First-principles data

r2SCAN+U run on CaMn2Si4O12 in P1 finished: elastic constant (C44) = 66.6 GPa, elastic constant (C55) = 44.5 GPa, elastic constant (C66) = 57.7 GPa, elastic constant (C14) = -21.2 GPa, elastic constant (C15) = 0.0 GPa, elastic constant (C16) = 10.5 GPa